Computed values

PBEsol+U+V run on alpha-FeSO4 in Cmcm finished: d-state share of the valence band edge calculated with PBEsol+U+V = 5 %, average linear-response Hubbard U = 7.83 eV, average metal–ligand intersite Hubbard V from linear response = 1.14 eV
PBEsol+U+V run on He2FeZrF6 in I4/mmm finished: d-state share of the valence band edge calculated with PBEsol+U+V = 84 %, average linear-response Hubbard U = 7.41 eV, average metal–ligand intersite Hubbard V from linear response = 1.43 eV
PBEsol+U+V run on FeRbF3 in Cmmm finished: d-state share of the valence band edge calculated with PBEsol+U+V = 80 %, average linear-response Hubbard U = 6.75 eV, average metal–ligand intersite Hubbard V from linear response = 1.32 eV